crystal, space group, method, volume per atom [A^3/atom]
Rh3Ir5, Pmm2, r2SCAN, 14.0